Calculated properties

Task: estimate the Boltzmann equation in the hybrid HSE06 result for CoSrN (space group P4/mmm) (temperature: 300) (remark: without scattering by spins).
Answer: average κ<sub>L</sub> at 300 K (HSE06, BTE) 31.52 W/(m·K), lattice contribution to the thermal conductivity at 300 K, minimized over direction (Boltzmann equation, HSE06 hybrid functional) 11.35 W/(m·K) and ratio of maximum to minimum directional lattice thermal conductivity at 300 K from the Boltzmann transport equation with HSE06 6.33

Task: estimate the r2SCAN+rVV10 result for DySBr (space group Pmmn) (remark: 4f levels left out).
Answer: calculated Kane energy E<sub>P</sub> of the lowest direct interband transition 0.00 eV

Q: What does Boltzmann equation in the hybrid HSE06 give for BeGeN<sub>2</sub> (space group I-42d) (temperature: 300)?
A: The κ<sub>l</sub>,avg (HSE06, T = 300 K) is 82.1 W/(m·K), the lattice contribution to the thermal conductivity at 300 K, minimized over direction (Boltzmann equation, HSE06 hybrid functional) is 77.32 W/(m·K), the ratio of maximum to minimum directional lattice thermal conductivity at 300 K from the Boltzmann transport equation with HSE06 is 1.19, the average fractional linewidth Γ/ω at T = 300 K from the HSE06 phonon BTE is 0.22 % and the proportion of lattice thermal conductivity due to interband phonon tunnelling at 300 K (Boltzmann transport, HSE06) is 0.36 %.

Task: estimate the r2SCAN+rVV10 result for Sr<sub>2</sub>LiAs (space group R3m).
Answer: density 3.28 g/cm³, energy relative to competing phases 44 meV per atom, crystal binding energy relative to isolated atoms 3.01 eV atom⁻¹ and density of states at the Fermi level 0.03 per eV per atom